Calculations on barium pyrovanadate [P$\bar{1}$, no. 2] with a test of r2SCAN+U's magnetic order (no splitting calculated) (remark: not an altermagnet) yield a mean altermagnetic splitting in HSE06 of 0.000 eV.
Calculations on a (110)-oriented surface of chalcopyrite silver aluminum telluride with r²SCAN yield an ionization potential of 5.62 eV.